Simulation summary

Gd2Si4CN6 in P21/c by DFT-r2SCAN -> K0 176 GPa
MnCo3Ga2 in #129 by DFT-r2SCAN -> K0 183 GPa
KTeF5 in Pbcm by r2SCAN+rVV10 -> K0 18 GPa
PbCuAsO4 in #2 by r2SCAN+rVV10 -> K0 42 GPa
RaGe4O9 in #150 by DFT-r2SCAN -> K0 98 GPa
Ca3SbAs in #59 by r2SCAN+rVV10 -> K0 43 GPa
CaTa2C3 in #164 by DFT-r2SCAN -> K0 215 GPa
Sm2Te3 in Pnma by r2SCAN+rVV10 -> K0 57 GPa